Simulation summary

formula  space group  theory  remark  formation energy [eV/atom]  measured
MoTi3N2  Imm2  PET-OMAD-S (machine-learned potential)  -  -1.25  -
ditantalum pentoxide (Ta2O5)  Pbam  PBEsol  doubtful: it includes the strain energy of another functional's geometry  -2.84  Ta2O5 (phase not stated): formation enthalpy -2100 kJ/mol (298 K)
SiCO4  C222_1  SevenNet-0+D3(BJ) (machine-learned potential)  -  -1.89  -
MoW4Ta3  Pmm2  r²SCAN  doubtful: it includes the strain energy of another functional's geometry  0.08  -